Simulation summary

- SiH(SiH3) + H3C–SiH3 insertion reaction: CCSD(T) (PySCF, jul-cc-pV(D+d)Z) insertion activation energy ΔE‡ 59.13 kJ mol⁻¹, ΔE of reaction -210.37 kJ mol⁻¹, S–T splitting of the inserting fragment 54.44 kJ mol⁻¹
- O/Ti(1 ML)/Mo(110): r2SCAN (our DFT code) adsorption energy E_ads of O at 1/4 monolayer -6.09 eV, E_ads(O) from 1/4 to 1/2 ML -5.70 eV, adsorption energy of oxygen on increasing the coverage from 1/2 to 1 ML -4.70 eV, Φ(1/4 ML) − Φ(clean) -0.27 eV, ν⊥(O) at 1/4 ML 505 cm-1
- (10-11) GB in Ru with interstitial C at site 1 and O substituting for Ru at the compressed site: LDA (SIESTA, on a learned potential's structure, single-ζ) resistance-area product 1.012 fΩ m²
- Ge hopping along Ge(for Si⁰)-C(for Si¹⁺)-NH(for O) at a Si(110)/SiO2 interface, model A (entry 46: Si-Si 2.36 Å, Si-O-Si 146°) at +1.4% strain: r2SCAN (VASP, on a learned potential's structure, spin orbit: False) E_final − E_initial for the jump -1.23 eV, migration energy barrier 2.01 eV